| Compound | Space group | Method | CIE 1976 lightness | CIELAB red-green coordinate a* | b* | CIELAB chroma |
|---|---|---|---|---|---|---|
| Bi5Pd2Sr4 | P2/m | r2SCAN+rVV10 | 74 | 0.00 | -3 | 3 |
| Ba4AuGa | P4/mmm | r2SCAN+rVV10 | 76 | -3 | 9 | 9 |
| Ru2VSc | P4/mmm | r²SCAN | 85 | -2 | 3 | 3 |
| Bi2Ti4P | I4/mcm | r²SCAN | 76 | 2 | 6 | 7 |
| Cu2Y2La | P4/mbm | r²SCAN | 83 | 0.00 | 12 | 12 |
| Y2Si | P-62m | r²SCAN | 75 | -2 | 3 | 4 |
| InPt4Ba | F-43m | r²SCAN | 81 | -1 | 1 | 1 |
| GaInRh2 | P4/mmm | r²SCAN | 74 | 0.00 | 0.00 | 0.00 |
| AlTa4C2P | P-6m2 | r²SCAN | 74 | 1 | -1 | 2 |
| CuPd3La2Ge4 | P-4m2 | r²SCAN | 74 | -1 | 7 | 7 |
| IrY5S4 | I4/mmm | r²SCAN | 60 | 13 | -6 | 14 |
| CuSc6Se2 | P-62m | r²SCAN | 76 | -1 | 11 | 11 |
| Cu2Ca3Si4 | C2/m | r²SCAN | 70 | -1 | 2 | 2 |
| Ba2AuAl7 | P4mm | r²SCAN | 81 | -1 | 1 | 1 |
| ZnPt2Hf | Pmmn | r²SCAN | 77 | 1 | 4 | 4 |
| PuEuF6 | R-3m | r2SCAN+U | 20 | -2 | 2 | 3 |
| AuHf2Si2 | P4/mbm | r²SCAN | 75 | 2 | 1 | 2 |
| BaAlSn | P-6m2 | r²SCAN | 71 | 0.00 | 8 | 8 |
| Ni3Ce7 | P6_3mc | r²SCAN | 81 | 2 | -1 | 2 |
| CuIrTa | Imm2 | r²SCAN | 75 | 1 | -3 | 3 |
| CuSrSb | I4_1md | r2SCAN+rVV10 | 73 | 1 | 6 | 6 |
| Al3Au4Zr | R-3m | r²SCAN | 82 | -1 | 2 | 2 |
| Mo3Ta | Cmmm | r²SCAN | 80 | 2 | -2 | 3 |
| CoTa3B7 | Cmcm | r²SCAN | 82 | -2 | 4 | 5 |